{"formula": "SnCaSrO4", "sg": "Cmcm", "xc": "rigid-ion Morse (force field)", "remark": "doubtful: the cell and its end members may not have kept one structure", "ΔE_mix vs. I4/mmm Sr2SnO4 and I4/mmm Ca2SnO4 [meV atom⁻¹]": 12.62}
{"formula": "ordered Sr1.5Ca0.5SnO4", "sg": "Amm2", "xc": "SevenNet-l3i5 (machine-learned potential)", "remark": "doubtful: the cell and its end members may not have kept one structure", "ΔE_mix vs. I4/mmm Sr2SnO4 and I4/mmm Ca2SnO4 [meV atom⁻¹]": 6.024}